InGaZnO₄ (amorphous), O atom (bonded to 1 In and 3 Zn; 3.57 Å from the defect) at interstitial H (charge -1; as a hydroxyl; nearest metals Ga at 2.4 Å, Ga at 2.4 Å, Zn at 2.6 Å, Zn at 3.1 Å and Zn at 3.1 Å) / LAK on r²SCAN geometries (remark: such values missed their lab check; a learned potential made the glass; metals trap two of the electrons, and in HSE06 such forms are almost never as stable as charge +1; includes a lasting rearrangement of the glass) / ¹⁷O quadrupole coupling constant (C_Q): 3.09 MHz